With PET-OMat-S (machine-learned potential), we obtain for CaNi2Si2Sr in P4mm (remark: doubtful: it relaxed to a cell whose proportions differ from the given one's by over 8%) an atomic volume of 21.2 Å³ per atom.
Calculations on As4CdIn2Sn in I-42m with HISS yield an atomic volume of 27.9 Å³ per atom.
With GGA-PBEsol, we obtain for Pb4Cd2S3Se3 in C2/m an atomic volume of 25.0 Å³ per atom.
Calculations on Hf3MgN4 in Pm-3m with rSCAN yield an atomic volume of 11.1 Å³ per atom.